Task: estimate the r2SCAN+rVV10 result for adsorbed CHF$_{3}$ on bare Pd(111) (coverage 0.95 per nm², intact).
Answer: shortest nonbonded distance from adsorbate H to surface Pd 2.58 Å, largest change in C-H bond length on adsorption 0.007 Å and largest change in C-F bond length on adsorption -0.007 Å